Calculated properties

Calculations on gaseous PS (name: phosphorus monosulfide) with G0W0@ωB97X-D3(BJ)//ωB97X-D3(BJ) (remark: not checked against measurements) yield an ionisation energy of occupied level 1, counted from the highest, degenerate levels grouped of 8.1 eV, an ionisation energy of occupied level 2, counted from the highest, degenerate levels grouped of 11.0 eV, an ionisation energy of occupied level 3, counted from the highest, degenerate levels grouped of 11.7 eV, an ionisation energy of occupied level 4, counted from the highest, degenerate levels grouped of 12.0 eV, an ionisation energy of occupied level 5, counted from the highest, degenerate levels grouped of 12.1 eV and an ionisation energy of occupied level 6, counted from the highest, degenerate levels grouped of 12.4 eV.
Calculations on the reaction CH3* + H* → CH4(g) (recombinative desorption) at two bonded surface atoms (Ga-CH3 and N-H) on otherwise clean GaN(10-10) with one Si placed in the nearest top site of like kind that is not bonded to the site (slab model with a 1.32 nm² lateral cell) with RPBE//r²SCAN+rVV10 (remark: r2SCAN+rVV10 missed its lab check on barriers) yield an E_act of 2.35 eV and a reverse activation energy from the adsorbed products of 1.12 eV.
Calculations on Si3N4 (P31c) (α-Si3N4-type structure, in shear on (0001) along [-12-10], other stresses relaxed) with RPBE (remark: the same calculation in r2SCAN missed its lab check; the indices depend on the axes' setting, which may be turned 180° about c from the usual one; the crystal gives way abruptly) yield an ideal shear strength (ISS) taken as the first peak in true stress of 32.7 GPa.
With PBEsol on r²SCAN geometries, we obtain for substitutional cobalt on the silicon site in cubic RuSi (Pm-3m) (Δμ_i ≤ 0 and vacancy E_f ≥ 0 as the only bounds on the rich limits, no limits from other compounds) (remark: not checked against measurements; a structure wasn't relaxed in its final electronic state; may not be converged with the cell's size) a Co impurity formation energy in the Ru-rich limit, referenced to bulk Co of 0.55 eV and a Co impurity formation energy in the Si-rich limit, referenced to bulk Co of 1.47 eV.
Calculations on the reaction GeH3Cl(g) → GeH3* + Cl* (dissociative adsorption) at two neighbouring rebonded atoms at a step's foot (bare Si and bare Si) on stepped silicon (001)-(2×1) surface, rebonded SB edge structure, all other surface sites capped by H (slab model with a 4.73 nm² lateral cell) with rev-vdW-DF2//r²SCAN+rVV10 (remark: r2SCAN+rVV10 missed its lab check on barriers; a lower path may exist) yield an E_a (relative to the adsorbed state) of 0.12 eV, a transition-state energy relative to the separated reactants of -0.51 eV, a reverse activation energy of 2.41 eV and an overall energy barrier (largest rise from any state to a later one) of 0.12 eV.
With optB88-vdW//rev-vdW-DF2, we obtain for ZnCl2_ads on tungsten (110) (remark: the same calculation in rev-vdW-DF2 missed its lab check; some starts fell apart, so it may be short-lived) an adsorption energy (negative values indicate binding) of -2.23 eV and a formation energy referenced to solid Zn and gas-phase HCl and H2 of -3.10 eV.
Calculations on a Si dangling bond (backed by three Si, a centre of the Pb family) near the interface of SiO2 on Si0.75Ge0.25(110) pseudomorphic to Si (0.7 Å into the Si0.75Ge0.25 from interface 2, total charge 0, reaction: Si-H + H′2 → Si-H′ + HH′) with HISS (remark: one path at one site in one model; the same calculation in HSE06 missed its lab check) yield a forward barrier height of 2.65 eV, a reverse activation energy of 2.65 eV and an energy difference between final and initial states, E_f − E_i of 0.00 eV.
Calculations on Mo randomly substituted for Si in tetragonal MoSi2 (I4/mmm) (5% of Si sites or 3.2 defects per 100 total sites, initial magnetic moments parallel) with PBEsol (remark: relaxed without spin) yield an approximate Mo share of the projected DOS at the Fermi level of 86 % and an approximate Si share of the projected DOS at the Fermi level of 14 %.
Calculations on a Si atom (bonded to 4 N at 1.69 to 1.79 Å; 2.8 Å from the defect's centre; 3.1 Å into the amorphous Si3N4 from the interface) at interstitial H (charge +1; 4.2 Å into the amorphous Si3N4 from the interface) in a stack of Si(001)–Si3N4 interface with PBEsol ΔSCF on HSE06 geometries (remark: atoms' shifts narrowly missed their lab check; one small model of the interface; the frozen core made Si's shifts 12% too large in test molecules) yield a Si 2p core-level shift relative to the same atom in the defect-free structure of 0.34 eV, an initial-state component of the Si 2p CLS vs. the same atom in the defect-free cell of 0.34 eV and a contribution of final-state screening to the silicon 2p XPS shift compared with the same atom without the defect of 0.00 eV.
With harmonic transition-state theory on optB88-vdW//rev-vdW-DF2, we obtain for AlCp(CH3CH(CH2)CH3)2(ad) → Al(CH3CH(CH2)CH3)2(ad) + Cp(ad) on CoAl(110) (Al/Co-terminated) (remark: the same calculation in rev-vdW-DF2 missed its lab check on barriers; an adsorbate's ring lies on the surface, and has nearly left its metal; the barrier may be too low, as DFT didn't follow the whole path) a log10 k_fwd (s⁻¹) at 200 °C of 7.8, a log10 k_fwd (s⁻¹) at 300 °C of 8.9 and a log10 k_fwd (s⁻¹) at 400 °C of 9.6.
With r²SCAN, we obtain for a metal with a share of the trapped electrons at an O vacancy holding one H (charge -1; with two electrons trapped on metals) in amorphous Ga2O3 (remark: such values missed their lab check; a learned potential made the glass; some sites aren't minima in HSE06; some sites include a lasting rearrangement of the glass) a mean magnitude of the ⁷¹Ga quadrupole coupling constant C_Q over the 4 sites bonded to 3 O and 1 H of 27.8 MHz and a mean absolute quadrupolar coupling constant C_Q (e²qQ/h) of ⁷¹Ga over the 8 sites with 4 O neighbours of 23.2 MHz.
Calculations on Ti(NMe2)4 adsorbed on Ge(100)-(2×1), with one H on each dimer atom (molecular adsorbate, areal density 0.78 nm⁻²) with rev-vdW-DF2//r²SCAN+rVV10 (remark: not checked against measurements) yield an E_ads (negative for stable adsorption) of -0.58 eV.
With r²SCAN + one-dimensional multiphonon theory with HSE06 coupling, we obtain for the zinc vacancy adjacent to substitutional silver on the zinc site in zincite (ZnO) (total spin moment of 1 μB in the 0 charge state and 0 μB in the -1 charge state) (remark: depends on the cell's size; from an extrapolated curve; such values missed their lab check badly, and real capture can be far faster) a direct NMP electron capture cross section, 300 K, charge state 0 of 6.6e-21 cm².
With r²SCAN+rVV10, we obtain for a shorted capacitor of wurtzite Al0.67Sc0.33N (0001) between Ni(111) electrodes (8 cation planes thick, ordered alloy with zigzag chains of the rarer cation, fcc Ni strained to fit the film, abrupt single-domain model, at the interface that the polarization points away from) (remark: not checked against measurements) an interplanar distance from the film's interfacial cation layer to the nearest electrode plane of 2.40 Å, an electrode rumpling (first atomic layer) of 0.43 Å, a Bader charge per unit area of the electrode half nearer the interface of 2.20 e/nm², a mean magnetic moment in the electrode's first plane of 0.75 μB, a mean Bader charge q_Bader of the film's outermost N of -1.94 e and a maximum N–cation rumpling at the film's termination (positive for N outward) of 0.87 Å.
With r²SCAN ΔSCF on r²SCAN+rVV10 geometries, we obtain for an S atom (bonded to H and C, and to Hf of the surface; donating an H bond to O) of intact adsorbed BuSH on clean m-HfO2(-111) (at a coverage of 0.76/nm²) (remark: its lab check passed, but had no case like this) a S 2p3/2 binding energy (referenced to the vacuum level of the adsorbate-free surface, calibrated to one measured line) of 168.41 eV.
Calculations on O on C's site next to S on C's site in C (Fd-3m) (charge +1, spin 1/2, about Cs symmetry, nucleus: S with 3 C at 1.68 to 1.72 Å, part of the defect, 2.71 Å from the atom with the most spin) with HSE06 (remark: the isotropic part lacks core polarization) yield a smallest-magnitude principal component of A(³³S) of 23.0 MHz, a ³³S principal hyperfine coupling constant of intermediate magnitude of 25.0 MHz and a largest-magnitude principal value of the ³³S hyperfine tensor of 30.4 MHz.